Formula	Symmetry	Functional	Remark	Result
Al3Pd2IrY3	P-62m, hexagonal	r2SCAN meta-GGA	-	unscreened free-carrier plasma energy ħω_p 3.43 eV; minimum Drude plasma frequency over polarization directions 2.78 eV; lowest-energy plasmon 13.79 eV; negative of the ratio of the real to the imaginary part of the permittivity at 633 nm 0.09; opaque-surface solar absorptance α_sol 42 %; visible light transmittance of a 10 nm film 34 %
phenakite-type ZnLiPO4	-	r2SCAN meta-GGA	-	⟨V_Bader⟩(Li) 3.0 Å3; ⟨V_Bader⟩(Zn) 10.7 Å3; ⟨V_Bader⟩(P) 2.8 Å3; ⟨V_Bader⟩(O) 15.8 Å3
Ag4LaCa	Imm2, orthorhombic	r2SCAN meta-GGA	-	B0 60 GPa
Mg6Pd10Cu	P-31m	r2SCAN meta-GGA	-	ε″ (interband, 3 eV) 9.6; ε″ (interband, 5 eV) 4.1
Ba2Sc2B4O11	C2/c, monoclinic	r2SCAN + SOC	-	Eg (r2SCAN+SOC) 3.95 eV
Ag4Ba2SbAs3	P-4m2, tetragonal	r2SCAN meta-GGA	-	ε″ (interband, 0.5 eV) 37; ε″ (interband, 0.75 eV) 18; ε″ (interband, 1 eV) 9.8; ε″ (interband, 1.25 eV) 6.5; ε″ (interband, 1.5 eV) 4.6; ε″ (interband, 2 eV) 5.1
Ag10Si3S11	P-1	r2SCAN shifted to the HSE06 gap	-	refractive index at 589 nm for light polarized at 37° to b 2.64; RI at 589 nm (46° from the c axis) 2.70; RI at 589 nm (52° from the c axis) 2.73
IrNaRbCl6	P312, trigonal	r2SCAN+rVV10	-	⟨V_Bader⟩(Rb) 28.5 Å3; ⟨V_Bader⟩(Na) 9.1 Å3; ⟨V_Bader⟩(Ir) 14.0 Å3; ⟨V_Bader⟩(Cl) 32.7 Å3
In3ZnAg4Sr2	P-4m2, tetragonal	r2SCAN meta-GGA	-	minimum silver–indium bond distance d_min 2.73 angstrom; minimum silver–zinc bond distance d_min 2.73 angstrom; minimum strontium–indium bond distance d_min 3.56 angstrom
Sn2ZnSr2	C2/m, monoclinic	r2SCAN meta-GGA	-	ε″ (interband, 3 eV) 15; ε″ (interband, 5 eV) 4.8
Ta2MoSi6	C222	r2SCAN meta-GGA	-	electric field gradient Vzz at Ta -8.68 ×10²¹ V/m²; EFG asymmetry parameter η at the Ta site 0.28; absolute value of the nuclear quadrupole coupling constant of tantalum 665 MHz; highest ν_NQR(Ta) 141 MHz; electric field gradient Vzz at Mo -2.86 ×10²¹ V/m²; EFG asymmetry parameter η at the Mo site 0.87
Cu7P12S9Br7	P6_3mc, hexagonal	r2SCAN meta-GGA	-	ΔE(VB1–VB2) 0.00 eV
Ag7Te	Fm-3m, cubic	r2SCAN meta-GGA	-	R(450 nm) 59 %; R(550 nm) 72 %; R(633 nm) 78 %; R(650 nm) 79 %
BaCaVO9P2	P2_1/c, monoclinic	r2SCAN+U	-	formation energy relative to the convex hull 0.0 meV/atom; ρ 3.95 g/cm3
CsAgWS4	P21/m	r2SCAN+rVV10	-	electric field gradient Vzz at Cs -0.85 ×10²¹ V/m²; EFG asymmetry parameter η at the Cs site 0.25; absolute value of the nuclear quadrupole coupling constant of cesium 0.071 MHz; highest ν_NQR(Cs) 0.015 MHz; electric field gradient Vzz at Ag -6.44 ×10²¹ V/m²; EFG asymmetry parameter η at the Ag site 0.01
Cu4RhY	Cmmm, orthorhombic	r2SCAN meta-GGA	-	Y 4d orbital occupancy per atom 2.1; occupied Y 4d band center relative to the Fermi level -2.90 eV; Rh 4d orbital occupancy per atom 8.6; occupied Rh 4d band center relative to the Fermi level -2.28 eV; Cu 3d orbital occupancy per atom 9.7; occupied Cu 3d band center relative to the Fermi level -3.20 eV
In7AgSr2	P-4m2, tetragonal	r2SCAN meta-GGA	-	maximum ρλ over the transport axes 88.8 ×10⁻¹⁶ Ω m²
Dy2OSeF2	P6_3/m, hexagonal	HSE06 hybrid DFT	4f levels left out	calculated electronic band gap 3.85 eV
Rh2FeMg	P4/mmm, tetragonal	r2SCAN meta-GGA	-	absorption cross section per unit volume of a small sphere in water from 400 to 700 nm 11 μm²/μm³; absorption cross section per unit volume of a small sphere in water from 700 to 1350 nm 4.7 μm²/μm³
InPtIrMg	F-43m, cubic	r2SCAN meta-GGA	-	heat of formation -0.51 eV/atom
Ba2AlMoO6	I4/mmm	r2SCAN+U	-	minimum molybdenum–oxygen bond distance d_min 1.92 angstrom; minimum aluminum–oxygen bond distance d_min 1.95 angstrom; minimum barium–oxygen bond distance d_min 2.80 angstrom
SnMgCu2Te4	I-4, tetragonal	r2SCAN+rVV10	-	elastic constant C11 66.4 GPa; elastic constant C12 42.0 GPa; elastic constant C13 41.4 GPa; elastic constant C33 65.7 GPa; elastic constant C44 27.4 GPa; elastic constant C66 27.0 GPa
LaRh2GaSi	I4mm	r2SCAN meta-GGA	-	electronic density of states at the Fermi level N(EF) 0.51 per eV per atom
Pt3Ni2Y	P6/mmm, hexagonal	r2SCAN meta-GGA	-	Y 4d orbital occupancy per atom 2.0; occupied Y 4d band center relative to the Fermi level -3.12 eV; Ni 3d orbital occupancy per atom 8.8; occupied Ni 3d band center relative to the Fermi level -1.61 eV; Pt 5d orbital occupancy per atom 9.0; occupied Pt 5d band center relative to the Fermi level -3.86 eV
KPN2	I-42d	r2SCAN shifted to the HSE06 gap	-	refractive index n (λ → ∞) 1.96; electronic part of the relative permittivity (εel) 3.83; refractive index at a wavelength of 589 nm 1.99; birefringence in the long-wavelength limit 0.030; birefringence (λ = 589 nm) 0.033; constringence 40
Sc2RuC2	P4/mbm	r2SCAN meta-GGA	metallic, and in good metals electrons carry most of the heat	K/μ 1.42; longitudinal wave velocity 8.10 km/s; speed of sound (transverse waves) 4.88 km/s; mean acoustic wave velocity 5.39 km/s; TD 714 K; glass limit of κ_lat 2.0 W/m-K
Ru3Pa	Pm-3m, cubic	r2SCAN meta-GGA	-	ε″ (interband, 0.5 eV) 29; ε″ (interband, 0.75 eV) 75; ε″ (interband, 1 eV) 91; ε″ (interband, 1.25 eV) 69; ε″ (interband, 1.5 eV) 35; ε″ (interband, 2 eV) 24
Sb3O4Cl	P2/c, monoclinic	r2SCAN meta-GGA	-	me* (DOS) 1.6 m0; electron effective density of states (Nc) at 300 K 5e+19 per cm³; energy distance from the lowest conduction band to the next 0.03 eV; mh* 3.4 m0; m*_DOS,h 5.0 m0; Nv at 300 K 2.8e+20 per cm³
Rh2Ni2Co5	P-1, triclinic	r2SCAN meta-GGA	-	net magnetization 1.43 Bohr magnetons per atom
CuFeP2O8	P2_1/m, monoclinic	r2SCAN+U	-	calculated electronic band gap 0.28 eV
Pd4SrBa	F-43m, cubic	r2SCAN meta-GGA	-	ε″ (interband, 3 eV) 11; ε″ (interband, 5 eV) 6.8
GaZnMg2Ba	I4mm, tetragonal	r2SCAN meta-GGA	-	absorption cross section per unit volume of a small sphere in water from 400 to 700 nm 21 μm²/μm³; absorption cross section per unit volume of a small sphere in water from 700 to 1350 nm 5.6 μm²/μm³